Computed values

DFT-HSE06 run on 4H-carborundum, Si–Ti complex (Si_{C}–Ti_{Si}), 4H polytype, charge +1, spin 1/2, on the quasi-cubic site of C and the quasi-cubic site of Si, about C3v symmetry, nucleus: Ti with 4 C at 1.97 to 2.16 Å and 4 Si at 2.49 to 2.57 Å, part of the defect, 2.49 Å from the atom with the most spin (remark: transition-metal guests' couplings missed their lab check; much of the isotropic part may be the PAW potential's error; the orbital term is left out, and may be large) finished: principal ⁴⁷Ti hyperfine value (smallest in size) = -7.78 MHz, principal ⁴⁷Ti hyperfine value (middle in size) = 11.5 MHz, principal ⁴⁷Ti hyperfine value (largest in size) = 11.5 MHz, core-polarization part of the isotropic ⁴⁷Ti hyperfine coupling = 9.42 MHz
DFT-HSE06 run on rutile (titanium(IV) oxide), Mg–vacancy complex (Mg_{Ti}–v_{O}), charge +1, spin 1/2, about C1 symmetry, nucleus: Ti with 6 O at 1.86 to 2.04 Å, 4.51 Å from the atom with the most spin (remark: this charge is never the stable one) finished: principal ⁴⁷Ti hyperfine value (smallest in size) = -0.19 MHz, principal ⁴⁷Ti hyperfine value (middle in size) = -0.20 MHz, principal ⁴⁷Ti hyperfine value (largest in size) = -0.52 MHz, core-polarization part of the isotropic ⁴⁷Ti hyperfine coupling = 0.02 MHz